Crystal, Space group, Case, Method, Remark, Volume [Å3/atom]
MoWN2, P3m1, superlattice period 2 + 2, PBE, -, 10
CuIr, P4/mmm, superlattice period 1 + 1, PBE, -, 13
LaPd2GaSb, Pma2, superlattice period 2 + 2, optB88-vdW, -, 22
Zr2S2SeTe, P3m1, -, PBE+D3(BJ), -, 25
Mn6InGaC2, R-3m, superlattice period 2 + 2, PET-OMat-S (machine-learned potential), -, 12
LaYSc2O6, P-3m1, superlattice period 1 + 1, PBE, -, 15
CaBrCl, P21212, superlattice period 2 + 2, r2SCAN, -, 31
HfSi2C3, P63mc, -, PET-OMAD-S+D3(BJ) (machine-learned potential), -, 12
BaPtAs, P63/mmc, -, LDA, -, 25
Cd2Zn2TeSe2S, R3m, superlattice period 2 + 2, SevenNet-l3i5+D3(BJ) (machine-learned potential), -, 26
Mo2S2TeSe, P3m1, superlattice period 1 + 1, PET-OMat-S+D3(BJ) (machine-learned potential), -, 19
MnPtTeSe, Pmma, superlattice period 1 + 1, PET-OMat-S (machine-learned potential), not the ground state; doubtful: it relaxed to a cell whose proportions differ from the given one's by over 8%, 22